PBEsol gives monoclinic Cu3Co4Ru [No. 8] (on the lattice of Rh3Co4Ru) a DOS near EF (about ±0.2 eV) of 1.033 states/eV per atom, a spin polarization near the Fermi level of -57.78 % and a largest local spin magnetic moment μ_spin of 1.757 μB.
PET-OMat-S (machine-learned potential) gives orthorhombic La3Cu [No. 62] a mean atomic volume of 31.2 A^3/atom.